Q: What does r²SCAN+rVV10 give for a lone copper atom on ruthenium (0001) carrying 25% of a monolayer of oxygen (remark: not checked against measurements; the slab's magnetism may be an artefact; the added element's arrangement is assumed)?
A: The E_a for hopping along the fast-diffusion direction is 0.237 eV.

Q: What does RPBE give for a single Ru adatom on Cu(100) with Au in a quarter of its top layer (remark: not checked against measurements; the adatom is metastable, as it's lower once it enters or rearranges the surface; the added element's arrangement is assumed)?
A: The E_a for hopping along the fast-diffusion direction is 0.651 eV and the barrier for replacement of a surface-layer atom by the adatom (exchange process) is 0.340 eV.

Q: What does DFT (PBEsol) give for a single Mo adatom on Ta(110) with Sn in a quarter of its top layer (remark: not checked against measurements; the added element's arrangement is assumed)?
A: The E_a for hopping along the fast-diffusion direction is 1.621 eV and the barrier for replacement of a surface-layer atom by the adatom (exchange process) is 0.924 eV.

Task: estimate the RPBE result for a single adatom of Cu on the Co(0001) substrate capped with one pseudomorphic Ni layer (remark: not checked against measurements; the added element's arrangement is assumed).
Answer: E_a for hopping along the fast-diffusion direction 0.057 eV

Task: estimate the RPBE result for a single Rh adatom on bare C54-TiSi2(001) (remark: the same calculation in r2SCAN+rVV10 missed its lab check on barriers; a lower route may have been missed; a lower site may have been missed; the adatom is metastable, as it's lower once it enters or rearranges the surface; it may sink or react before it hops; the thin slab distorts; the surface is metastable, as it has a lower form).
Answer: E_a for hopping along the fast-diffusion direction 0.568 eV and adatom migration barrier for hopping in the second most favourable direction 0.596 eV

Task: estimate the DFT (PBEsol) result for a single Mo adatom on a bilayer of Ag adopting the in-plane lattice of Mo(110) (remark: not checked against measurements; the added element's arrangement is assumed).
Answer: E_a for hopping along the fast-diffusion direction 0.326 eV and barrier for replacement of a surface-layer atom by the adatom (exchange process) 0.828 eV

Q: What does DFT (PBEsol) give for a single Rh_ad on Si(111) with all top-layer Si atoms singly Cl-terminated (remark: the same calculation in r2SCAN+rVV10 missed its lab check on barriers; the adatom is metastable, as it's lower once it enters or rearranges the surface; it may sink or react before it hops; it lies within the top layers, so is no ordinary adatom)?
A: The E_a for hopping along the fast-diffusion direction is 0.171 eV.

Q: What does r²SCAN+rVV10 give for a single Pt adatom on Pt(111) under 1.5% of biaxial compression (remark: not checked against measurements; the program warned about an electronic state)?
A: The E_a for hopping along the fast-diffusion direction is 0.342 eV.